DFT results

* V₅Mn₂O₈ in C2/m, No. 12: r²SCAN+U density ρ 5.01 g/cc, E_hull (compound itself excluded from the hull) 66 meV/atom
* CeMg6Zn3 in P6/mmm: r²SCAN (remark: the magnetic order is undecided) largest atom-resolved magnetic moment 1.05 μB, μ_0M_s 0.00 T, magnitude of the spin polarisation P at the Fermi energy 0.0 %, energy of the lowest non-ferromagnetic order relative to the ferromagnetic state -1 meV per magnetic atom
* CoNi₂TeO₆ in R3, No. 146: r²SCAN largest atom-resolved magnetic moment 2.53 μB, μ_0M_s 0.00 T, energy of the lowest non-ferromagnetic order relative to the ferromagnetic state -19 meV per magnetic atom
* YInN2 in R-3m: r²SCAN mean atomic volume 13.6 Å³ per atom
* NiRhSi2 in Pmn21: r²SCAN B0 194 GPa
* MnCs₂Br₄F₂ in C2/m, No. 12: r²SCAN+U net spin moment 0.00 μB/atom
* InLiRb₂Br₆ in Fm-3m, No. 225: HSE06 under pressure (with r²SCAN+rVV10's cells and pressures) HSE06 hydrostatic gap deformation potential ∂Eg/∂ln V -0.99 eV, volume deformation potential aV of the smallest direct HSE06 gap -0.99 eV
* AuLu in Cmcm, No. 63: PBE ΔHf -0.87 eV atom⁻¹
* MnPbBa₂O₆ in Fm-3m, No. 225: PBE density ρ 7.47 g/cc, E_hull (compound itself excluded from the hull) 155 meV/atom, atomisation energy per atom 4.83 eV atom⁻¹, density of states at the Fermi level 0.26 per eV per atom
* Ir₃LaSi₂ in Imma, No. 74, NSP calculation: r²SCAN B0 207 GPa
* Li₄SbS₂Br₃ in P2₁/m, No. 11: r²SCAN net spin moment 0.00 μB/atom
* Al₂SrS₄ in Fdd2, No. 43: r²SCAN net spin moment 0.00 μB/atom
* HfLiSe₂ in P6₃/mmc, No. 194: r²SCAN density ρ 7.22 g/cc, E_hull (compound itself excluded from the hull) -18 meV/atom, atomisation energy per atom 4.72 eV atom⁻¹, density of states at the Fermi level 0.22 per eV per atom
* BiMgCs in P4/nmm, No. 129: r²SCAN+rVV10 density ρ 5.40 g/cc, E_hull (compound itself excluded from the hull) -136 meV/atom, atomisation energy per atom 2.36 eV atom⁻¹
* ReMoRbAs₂ in Amm2, No. 38: HSE06 calculated energy band gap 0.50 eV
* AgPbI3 in P21/m: r²SCAN+rVV10 B0 15 GPa
* Mn₄GeSb₃ in P6₃/mmc, No. 194: r²SCAN largest atom-resolved magnetic moment 3.80 μB, μ_0M_s 1.02 T, magnitude of the spin polarisation P at the Fermi energy 14 %, energy of the lowest non-ferromagnetic order relative to the ferromagnetic state 85 meV per magnetic atom
* Al₃Ni in Cmcm, No. 63: r²SCAN shear modulus 53 GPa, modulus of elasticity in tension 139 GPa; vs measured: Al3Ni (Pnma): Young's modulus = 143 GPa
* VO₂ in P2₁/c, No. 14: r²SCAN+U calculated direct gap Eg^dir 0.64 eV
* Cs2MoBr2Cl4 in I4/mmm: r²SCAN+U+rVV10 net spin moment 0.00 μB/atom
* TaPbSrTlO₆ in R3, No. 146: r²SCAN ΔHf -2.23 eV atom⁻¹
* K3Na4Fe2S6 in C2/m: r²SCAN density ρ 2.30 g/cc, E_hull (compound itself excluded from the hull) 15 meV/atom, atomisation energy per atom 3.43 eV atom⁻¹
* Cs₂LiCoC₆N₆ in Fm-3m, No. 225: r²SCAN net spin moment 0.00 μB/atom
* VSn₃Sr₄O₁₂ in P1, No. 1: r²SCAN+U ΔHf -2.65 eV atom⁻¹
* K2LiP in P63/mmc: r²SCAN+rVV10 ΔHf -0.46 eV atom⁻¹
* BeSc₃Si₅ in P-62m, No. 189: r²SCAN mean atomic volume 16.0 Å³ per atom
* TlRb₃F₆ in I4/mmm, No. 139: PBE0 calculated direct gap Eg^dir 6.64 eV, density ρ 4.06 g/cc, E_hull (compound itself excluded from the hull) 86 meV/atom
* Cu₃PSeS₃ in Pmn2₁, No. 31: r²SCAN+rVV10 ΔHf -0.32 eV atom⁻¹
* Al₂AgNaS₄ in Pc, No. 7: r²SCAN+rVV10 net spin moment 0.00 μB/atom
* Ti2CuN in P63/mmc: r²SCAN net spin moment 0.00 μB/atom
* K3NaMnO3I2 in C2/m: r²SCAN+rVV10 ΔHf -1.77 eV atom⁻¹
* CoNiBi₄O₈ in P4/n, No. 85: r²SCAN+U density ρ 8.53 g/cc, E_hull (compound itself excluded from the hull) 42 meV/atom